Calculated properties

With PET-OMat-S (machine-learned potential), we obtain for a neutral C vacancy (site 1 of 3) in SnSi4C5 (I-4m2) (50-atom cell, from the pure elements) a defect formation energy of 3.5 eV.